zincblende aluminum arsenide [F-43m, no. 216], -1.5% equibiaxial strain in (001); PBEsol0; calculated energy gap 2.59 eV [lab value: unstrained AlAs (F-43m): band gap = 2.2 eV (0 K)]
hexagonal ordered In0.5Al0.5N [P-6m2, no. 187]; GW (G0W0 from PBE); calculated energy gap 1.27 eV [lab value: In0.5Al0.5N (alloy, wurtzite, P63mc): optical gap = 2.56 eV (film, sputtered on sapphire, degenerate n-type 10^20-10^21 cm-3, Burstein-Moss shifted)]
tetragonal CdSnO2 [P4mm, no. 99]; HSE; calculated energy gap 1.25 eV
orthorhombic ordered Sn0.5Si0.5O2 [Cmmm, no. 65]; HSEsol; calculated energy gap 4.01 eV
monoclinic Pd3Co3Si2Ge [Pm, no. 6], [001], [010] shear strain component = +4.5%; GGA-PBEsol; calculated energy gap 0.00 eV
lead sulfide (PbS), 2D slab; HSE06@PBE; calculated energy gap 2.18 eV
wurtzite zinc oxide [P6_3mc, no. 186]; LDA; calculated energy gap 0.73 eV [lab value: band gap = 3.2 eV (wurtzite)]
SnO, sheet; HSE; calculated energy gap 3.98 eV